First-principles data

We ran TASK on Lu substituting for Sc (Lu_Sc) (site 3 of 3) in AsSc5Te5 (C2/m, #12) (1 in 20) and found that its density of states within about 0.4 eV of the Fermi level is 0.374 states/eV per atom.

When Fe2Ga (P2_1/m, #11) is calculated with PET-OMat-S (machine-learned potential), the volume is 12.5 Å³ per atom.

We ran DFT (PBEsol) on a (100) film of CoMnSn4 (about 10 Å thick, with In for the outermost Sn) and found that its mean distance to the nearest neighbour is 2.614 Å, its height between the outermost atoms is 8.817 Å and its distance from a replaced site to the nearest atom of the rest of the film is 2.600 Å.

We ran DFT (PBEsol) on Co2Cu3Ti3 (P-62m, #189) and found that its elastic constant C33 is 224.2 GPa, its elastic constant C44 is 68.16 GPa, its Poisson's ratio (Hill average) is 0.314, its longitudinal speed of sound in a polycrystal is 5.946 km/s, its transverse speed of sound in a polycrystal is 3.096 km/s and its elastic Debye temperature is 438.9 K.

We ran DFT (r2SCAN) on Si substituting for Sn (Si_Sn) in A15 SnTa3 (1 in 8) and found that its density of states within about 0.4 eV of the Fermi level is 0.885 states/eV per atom.

We ran rev-vdW-DF2 on Cd substituting for Au (Cd_Au) (6-fold site) in Au3Sb2 (P2_1/c, #14) (1 in 18) (remark: doubtful: it includes the strain energy of another functional's geometry) and found that its substitution energy is 0.40 eV.

When the (110) surface plane of Al2PSb (Pmc2_1, #26) (10.6 Å film) is calculated with SCAN+rVV10 (remark: doubtful: it includes the strain energy of another functional's geometry), the surface energy is 0.76 J/m².

We ran DFT (r2SCAN) on Sn substituting for Si (Sn_Si) (8-fold site) in Si5Sr3 (P31m, #157) (1 in 15) and found that its density of states within about 0.4 eV of the Fermi level is 0.291 states/eV per atom.

We ran DFT (PBEsol) on Ga3NPAs (Cm) and found that its density of states within about 0.4 eV of the Fermi level is 0.036 states/eV per atom.

We ran r2SCAN+D3(BJ)-ATM on the (010) surface plane of As3Ga3InP (P1, #1) (4.0 Å film) and found that its electron affinity is 3.56 eV.

We ran DFT (PBEsol) on S substituting for Se (S_Se) (site 3 of 6) in Hf2Se3 (Cc, #9) (1 in 24) and found that its substitution energy is -0.64 eV.

When S substituting for P (S_P) (site 2 of 2) in Al7As3P4 (R3, #146) (1 in 12) is calculated with hybrid DFT (HSE06), the calculated widest gap near the Fermi level is 2.158 eV and the calculated gap between filled and empty levels is 0.000 eV.

When the (11-20) surface of InAl3N4 (R3m) (6.4 Å film) is calculated with DFT (r2SCAN), the ionization energy is 5.49 eV.

We ran CAM-B3LYP on orthorhombic CaO3Sn and found that its calculated widest gap near the Fermi level is 7.263 eV and its calculated gap between filled and empty levels is 7.263 eV. In experiments on it, the optical gap is 4.44 eV (perovskite).

When a neutral O vacancy (3-fold site) in CaTiO3 (Imma) (40-atom cell, from the pure elements) is calculated with SCAN+rVV10 (remark: doubtful: it includes the strain energy of another functional's geometry), the formation energy is 6.18 eV.

We ran SevenNet-0 (machine-learned potential) on Al4O12Sc3Y (Pm, #6) and found that its shear modulus (Hill average) is 104.6 GPa, its Young's modulus (Hill average) is 267.8 GPa, its highest zone-centre vibration of the computed cell is 704.4 cm⁻¹, its energy of mixing from ScAlO3 and YAlO3 in the Pnma structure is 10.32 meV/atom, its Poisson's ratio (Hill average) is 0.280 and its longitudinal speed of sound in a polycrystal is 8.788 km/s.

When GeLa4Mg3 (P4/mmm, #123) is calculated with DFT (PBEsol), the density of states within about 0.4 eV of the Fermi level is 0.969 states/eV per atom.

We ran HISS+SOC on the (100) surface plane of CdHg2S3 (Cmc2_1, #36) (12.4 Å film) and found that its electron affinity is 3.75 eV.

We ran DFT (r2SCAN) on NiAs-type ScTe and found that its density of states within about 0.4 eV of the Fermi level is 0.761 states/eV per atom.

When Sc3FeRu2Si3 (Amm2) is calculated with DFT (PBEsol), the mean distance from Fe to its 4 nearest neighbours is 2.424 Å.

We ran DFT (r2SCAN) on a (10-11) film of B2Hf (about 15 Å thick, with Zr for the outermost Hf) and found that its work function is 4.05 eV.

We ran hybrid DFT (HSE06) on BeCl6GeKNa (R3, #146) and found that its formation energy is -1.49 eV per atom.

When AsBa4H2Sb (Imma, #74) is calculated with PET-MAD-S 1.6 (machine-learned potential), the transverse speed of sound in a polycrystal is 1.936 km/s and the elastic Debye temperature is 204.9 K.

When In substituting for Mg (In_Mg) (14-fold site) in Mg4Zn3 (P6/mmm, #191) (1 in 24) is calculated with MS-B86bl, the density of states within about 0.4 eV of the Fermi level is 0.312 states/eV per atom.